Task: estimate the rVV10 result for a freestanding sheet of monoclinic ScInS3 in P21/m, #11 (2 layers thick).
Answer: ionization energy 6.49 eV

Task: estimate the LDA result for a freestanding sheet of monoclinic MoSn4S10 in C2/m, #12 (1L nanosheet).
Answer: density of states within about 0.2 eV of the Fermi level 0.344 states/eV per atom, spin polarisation near the Fermi level 27.81 % and largest spin moment on one atom 0.725 μB